First-principles data

According to CCSD(T)//ωB97X-D3(BJ), gaseous SbMe2(OiPr) (name: isopropoxodimethylantimony) (remark: not checked against measurements; the ion is at best metastable) has an electron affinity E(optimized neutral) − E(optimized anion) of -0.18 eV and an anion vertical electron detachment energy (VEDE) of 0.44 eV.
At the CCSD(T)//ωB97X-D3(BJ) level, gaseous TaOBr (name: bromooxotantalum) (remark: not checked against measurements; a ground state's spin is unsure; lacks much of the ion's spin-orbit lowering) shows an electron affinity E(optimized neutral) − E(optimized anion) of 2.02 eV.
At the r2SCAN-D4//ωB97X-D3(BJ) level, gaseous CrCp (name: (cyclopentadienyl)chromium) shows an electron affinity E(optimized neutral) − E(optimized anion) of 1.11 eV.
According to PBE0-D3(BJ)//ωB97X-D3(BJ), gaseous As(NEtMe)2(OH) (name: bis(ethylmethylamino)(hydroxy)arsine) (remark: not checked against measurements; the ion is at best metastable) has an electron affinity E(optimized neutral) − E(optimized anion) of -0.59 eV and an anion vertical electron detachment energy (VEDE) of 1.15 eV.
According to PBE0-D3(BJ)//ωB97X-D3(BJ), gaseous MgCp(NEt2) (name: (cyclopentadienyl)(diethylamido)magnesium) (remark: not checked against measurements; the ion is at best metastable) has an electron affinity E(optimized neutral) − E(optimized anion) of -0.04 eV and an anion vertical electron detachment energy (VEDE) of 0.84 eV.
According to ωB97M-V//ωB97X-D3(BJ), gaseous CoCp(CO)(NCMe) (name: (acetonitrile)(carbonyl)(cyclopentadienyl)cobalt) (remark: not checked against measurements; the double hybrid and the other functionals disagree; a ground state's spin is unsure; the ion may have a lower form; spin-contaminated) has an adiabatic EA (anion relaxes to weakly associated fragments) of 0.96 eV.
According to CCSD(T)//ωB97X-D3(BJ), gaseous B(CH2SiMe3)Cl2 (name: dichloro(trimethylsilylmethyl)borane) (remark: not checked against measurements; the ion is at best metastable) has an electron affinity E(optimized neutral) − E(optimized anion) of 0.03 eV and an anion vertical electron detachment energy (VEDE) of 1.12 eV.